Computed values

Formula, System, Functional, Remark, Result
"bare, unpassivated NiSi(010) (space group No. 62, Pnma setting, b shortest)", "surface Si atom (bonded to 4 Ni and Si, and to N of the adsorbate; 0.1 Å above the adsorbate-free surface's top heavy atom) beside intact adsorbed SiH2(NEt2)2, adsorbed at a surface density of 0.44 × 10¹⁴ per cm²", RPBE ΔSCF on r2SCAN+rVV10 geometries, "its lab check passed, but had no case like this; the thin slab distorts; the surface is metastable, as it has a lower form", "core-level Si 2p3/2 binding energy (from the Fermi level, calibrated to one measured line) 100.19 eV; core-level Si 2p3/2 binding-energy shift (relative to the substrate's own line) 0.51 eV"
beta-Si3N4 (0001) (clean surface), "Si atom (bonded to 4 C) of intact adsorbed SiMe4, adsorbed at a surface density of 0.67 × 10¹⁴ per cm²", HSE06 ΔSCF on r2SCAN+rVV10 geometries, "its lab check passed, but had no case like this; the surface is metastable, as it has a lower form; at best metastable, as a reacted form is lower", "core-level Si 2p3/2 binding energy (from the vacuum level of the adsorbate-free surface, calibrated to one measured line) 106.70 eV; core-level Si 2p3/2 binding-energy shift (relative to the substrate's own line) -0.11 eV"
α-cristobalite SiO2(101) with 2.4 OSiMe3 and 2.4 OH per nm², "surface Si atom (bonded to O and 2 C, and to S of the adsorbate; 1.4 Å below the adsorbate-free surface's top heavy atom) beside reacted atomic S (turned into CH3S (with CH3 from the slab, on Si)), coverage 0.61 per nm²", r2SCAN ΔSCF on r2SCAN+rVV10 geometries, "its lab check passed, but had no case like this; one of several forms of this termination; other products may be lower", "core-level Si 2p3/2 binding energy (from the vacuum level of the adsorbate-free surface, calibrated to one measured line) 106.00 eV; core-level Si 2p3/2 binding-energy shift (relative to the substrate's own line) -1.84 eV; initial-state part of the Si 2p3/2 shift (relative to the substrate's own line) -1.33 eV; final-state (screening) part of the Si 2p3/2 shift (relative to the substrate's own line) -0.51 eV"